DFT results

We ran r²SCAN+rVV10 on MgSc2HfTe6 in Fdd2 and found that its bulk modulus is 42 GPa.